First-principles data

Crystal  Symmetry  Case  Functional  Remark  Result  measured
Ni3Fe  P63/mmc  (0001) surface, 4.0 Å film  GGA-PBEsol  doubtful  magnetization M 1.17 μB per atom  -
hexagonal LaCl₃  P6₃/m, no. 176  -  r²SCAN  -  E_f -2.79 eV atom⁻¹  formation enthalpy = -1072.2 kJ/mol (298 K)
MoW₃Te₈  Pm, no. 6  -  r²SCAN+D3(BJ)  -  average distance from Mo to its 8 nearest neighbors 2.785 Å; average distance from W to its 8 nearest neighbors 2.783 Å  -
CrNi₇  Fm-3m, no. 225  Cᵢ×, 32-atom simulation cell, Ni-rich chemical potentials  BEEF-vdW  doubtful: it includes the strain energy of another functional's geometry  ΔEf 1.23 eV  -
Sc3O  P6322  (11-20) surface, 5.6 Å film  r²SCAN  -  average DOS within approximately ±0.2 eV of the Fermi level 1.161 states/eV per atom  -
NiI₃  R-3, no. 148  freestanding sheet, layer number N = 1  r²SCAN+rVV10  -  E_f -0.40 eV atom⁻¹  -
Ba6IrPt2  R-3  La substituting for Ba, 1 in 24  r²SCAN+SOC  doubtful: it includes the strain energy of another functional's geometry  substitution energy E_sub -0.56 eV  -
Ge₄SSe₃  Pc, no. 7  Se_S×, supercell size: 32 atoms, reference: pure elements  HSE  doubtful: it includes the strain energy of another functional's geometry  ΔEf 0.07 eV  -
PtAg3  P-6m2  Ni substituting for Pt, 1 in 9  r²SCAN  -  substitution energy E_sub 0.82 eV  -
Y4Ga2N  -  (001) film, about 15 Å thick (on the ordered crystal's own axes)  PBEsol+SOC  -  calculated band-gap energy 0.00 eV  -
Mg₃HfAu₄  P4/mmm, no. 123  -  r²SCAN+SOC  -  average DOS within approximately ±0.2 eV of the Fermi level 0.428 states/eV per atom  -
SrCaSb  I4/mmm, no. 139  (100) surface plane, 9.7 Å thick layer  TASK  -  valence band maximum below the vacuum level 2.19 eV  -
TaMo₁₀  C2/m, no. 12  (100) surface plane, 5.6 Å thick layer  vdW-DF-C09  -  average DOS within approximately ±0.2 eV of the Fermi level 1.062 states/eV per atom  -
CrB2  P63/mmc  neutral Cr vacancy, 48-atom cell  GGA-PBEsol  -  average DOS within approximately ±0.4 eV of the Fermi level 0.353 states/eV per atom  -
cinnabar-type HgSe  P3₂21, no. 154  Si_Se, 8.33% Si doping  HSE06+D3(BJ)  doubtful  calculated largest energy gap near the Fermi level 0.508 eV  undoped HgSe (F-43m): band gap = 0.0 eV (zero-gap material)
ZrCu2Zn10  P-1  Cd substituting for Zn (10-fold site), 1 in 20  r²SCAN  -  average DOS within approximately ±0.4 eV of the Fermi level 0.276 states/eV per atom  -
SrAg₂Te₂  I4/mmm, no. 139  -  rSCAN  -  calculated min. direct gap 0.937 eV  -
SnAu  Pm-3m, no. 221  (110) surface plane, 9.9 Å thick layer  GGA-PBEsol  -  surface energy γ 0.49 J/m²  -
RuIr₂Co  -  thin (100)-oriented layer, ~8 Å thick ({110} of the parent tetragonal lattice), outermost Ru replaced by Ni  GGA-PBEsol  doubtful  WF 5.24 eV  -
NbRhPtPd  I-4m2, no. 119  -  PET-OMAD-S (machine-learned potential)  -  E_f -0.56 eV atom⁻¹  -
RhPtGa₄  P4/mmm, no. 123  Va_Rh×, 48-atom simulation cell  r²SCAN  -  mean radial displacement of the defect's first coordination shell (positive outward) -0.131 Å; max. displacement of host atoms 0.132 Å  -
CoNiGe  P-62m, no. 189  -  PBEsol+DMFT  -  max. long-lived d moment (PM state) 0.314 Bohr magnetons; highest instantaneous on-site magnetic moment of the d electrons 1.418 Bohr magnetons; effective mass enhancement 1.608  -
CoAu₂Zn₅  I4/mmm, no. 139  (100) surface plane, 3.9 Å thick layer  DFT-LDA  -  WF 4.59 eV  -
MnCo2CuN  P2/m  Zn substituting for Cu, 1 in 6  GGA-PBEsol  -  substitution energy E_sub -0.65 eV  -